Within PET-OMAD-S (machine-learned potential), Y3In2Ag (space group P-3m1) is found to have a formation energy of -0.47 eV per atom.
Cs2SeI4 (space group I4/mmm) was studied in HSE06 hybrid DFT, where its formation energy equals -1.05 eV per atom.
ordered Ga0.25Al0.75 (space group Cmmm) was studied in HSE06 hybrid DFT, where its formation energy equals 0.03 eV per atom.
AgK2NaO2 (space group I4/mmm) was studied in HSE06 hybrid DFT, where its formation energy equals -0.90 eV per atom.
ScTiAuGa (space group P4mm) was studied in GGA-PBEsol, where its formation energy equals -0.57 eV per atom.
ordered AlSb0.5As0.5 (space group P-4m2) (4 + 4 superlattice) was studied in GGA-PBEsol, where its formation energy equals -0.25 eV per atom.
Within DFT-LDA, Ag2AlBSe4 (space group I-4) is found to have a formation energy of -0.30 eV per atom.
Y6AsPS4 (space group C2/m) was studied in r²SCAN+D3(BJ), where its formation energy equals -2.26 eV per atom.
ordered HgS0.8Se0.2 (space group R3m) was studied in r2SCAN meta-GGA, where its formation energy equals -0.23 eV per atom.
AsSe5F (space group P1) was studied in rVV10, where its formation energy equals -0.35 eV per atom.
LiBiSSe (space group R3m) was studied in DFT-LDA (remark: doubtful: it includes the strain energy of another functional's geometry), where its formation energy equals -0.78 eV per atom.
Within DFT-LDA, Sb2STeSe (space group P2/m) is found to have a formation energy of -0.24 eV per atom.